Q: What does PET-OMat-S+D3(BJ) (machine-learned potential) give for a neutral Ga self-interstitial in ordered GaTe0.375Se0.125S0.5 (space group P1) (32-atom cell, from the pure elements)?
A: The defect formation energy is 0.8 eV.

Task: estimate the HISS result for the (110) Rh4Co surface (space group I4/m) (12.5 Å film) (remark: doubtful: it includes the strain energy of another functional's geometry).
Answer: surface energy σ 1.8 J m⁻²

Task: estimate the r²SCAN result for Ag3CdBi8S15 (space group P1) (middle pair) (remark: doubtful: the reference from which the result counts may be unsound).
Answer: E_int of the pair (< 0 for attraction) 0.752 eV

Task: estimate the SevenNet-l3i5 (machine-learned potential) result for Zr3Nb2TaGe4 (space group P2/m).
Answer: transverse elastic wave velocity in the polycrystal 2.623 km/s and θ_D from the mean sound velocity 332.1 K

Q: What does GGA-PBEsol give for the (010) surface of Fe4Co3PtNi2 (space group Amm2) (3.6 Å film)?
A: The magnetic moment per atom is 1.9 μ_B/atom.

Q: What does optPBE-vdW give for a neutral Pd vacancy (4-fold site) in YPd3Al2 (space group P63/mmc) (36-atom cell, from the pure elements) (remark: doubtful: it includes the strain energy of another functional's geometry)?
A: The defect formation energy is 2.1 eV.

Q: What does r²SCAN+D3(BJ) give for TiHf2PtSe8 (space group P2/m)?
A: The volume is 24 Å3/atom.

Task: estimate the r²SCAN result for a neutral Zr vacancy in ordered Hf0.75Zr0.25N (space group P-6m2) (32-atom cell, from the pure elements).
Answer: defect formation energy 3.9 eV

Task: estimate the r²SCAN result for FeCoSi (space group P-62m).
Answer: unit-cell parameter a 5.918 Å and unit-cell edge length c 3.375 Å

Q: What does r²SCAN give for a neutral K-on-Cs antisite in Cs2KIrH6 (space group Fm-3m) (40-atom cell)?
A: The calculated max. energy gap near E_F is 3.021 eV and the calculated HOMO-LUMO gap is 3.021 eV.

Task: estimate the r²SCAN+SOC result for Sn-site In in Ca5Sn2Sb (space group Fmmm) (1 in 8) (remark: doubtful: it includes the strain energy of another functional's geometry).
Answer: ΔE_sub 0.8 eV

Q: What does BEEF-vdW give for Te-site I (site 3 of 3) in Ag3VTe4 (space group Pmn21) (1 in 16)?
A: The total spin magnetic moment of the cell is 1 Bohr magnetons and the maximum site-projected spin moment is 1.405 Bohr magnetons.

Task: estimate the BEEF-vdW result for a neutral Mn-on-Pd antisite defect in MnPdO4 (space group P21/c) (36-atom cell, from the pure elements) (remark: doubtful: it includes the strain energy of another functional's geometry).
Answer: defect formation energy -4.5 eV

Q: What does GGA-PBEsol give for the (100) BaScP surface (space group P4/nmm) (10.5 Å film)?
A: The work function Φ is 2.9 eV.

Task: estimate the HSE result for the (11-20) KBiSTe surface (space group R3m) (8.6 Å film).
Answer: mean NN distance 2.786 Å, separation of the film's two opposite outermost atomic planes 7.152 Å and shortest interatomic distance 2.529 Å

Q: What does SCAN give for a neutral Mo-on-Hf antisite defect in HfMoN2 (space group P-6m2) (32-atom cell)?
A: The DOS near E_F (about ±0.4 eV) is 0.455 states/eV per atom.

Q: What does SevenNet-l3i5 (machine-learned potential) give for MgAs2O6 (space group P-31m)?
A: The minimum optical phonon frequency ω_min at the Γ point (imaginary modes negative) is 167.9 cm-1.

Task: estimate the r²SCAN0 result for ordered Mg0.25Cd0.25Zn0.5Te0.25Se0.75 (space group Pm).
Answer: calculated band gap 2.3 eV

Task: estimate the PET-MAD-S 1.6 (machine-learned potential) result for Hf2TiN (space group Immm).
Answer: compression modulus 145 GPa

Task: estimate the HSE result for a thin film exposing the (100) face of Fe4Ni5 (about 11 Å thick ({110} on the underlying cubic axes), with Ru for the outermost Fe).
Answer: DOS near E_F (about ±0.2 eV) 0.287 states/eV per atom, spin polarisation near the Fermi level -16.95 % and maximum site-projected spin moment 3.348 Bohr magnetons

Q: What does optB88-vdW give for the (11-20) Al4NP3 surface (space group R3m) (7.4 Å film)?
A: The CBM depth below vacuum is 4.1 eV.

Task: estimate the HSEsol result for the (010) surface of Cd3HgS4 (space group Pmn21) (14.3 Å film).
Answer: calculated band gap 1.9 eV

Task: estimate the r²SCAN result for the (100) surface of Cs2SnHg2Te4 (space group C2/m) (8.1 Å film).
Answer: surface energy σ 0.2 J m⁻²

Q: What does PBEsol+DMFT give for Ti5Te (space group Cmmm)?
A: The calculated band gap is 0.0 eV.